[WC] CoF6Tl (space group R-3), Pb-for-Tl substitution, sublattice concentration 1/4 (remark: doubtful: the run may have ended in a false, metastable or unconverged electronic or spin state): electronic density of states near the Fermi level (within about 0.4 eV) = 0.369 states/eV per atom, degree of spin polarisation around EF = -83.32 %, net spin magnetic moment per cell = 10.99 μ_B, maximum local spin moment = 2.899 μ_B
[SevenNet-l3i5 (machine-learned potential)] GeHf2Nb3Si2V (space group Amm2): volume per atom = 17.2 Å³ per atom
[HSE06] Cu6La2P3 (space group P31m), neutral vacant Cu site (10-fold site), 33-atom cell, μi = μi(pure element) (remark: doubtful: it includes the strain energy of another functional's geometry): ΔEf = 0.55 eV
[r2SCAN] NiO4Rb4 (space group C2/m), (010)-oriented surface, film 6.3 angstroms in thickness: maximum local spin moment = 1.080 μ_B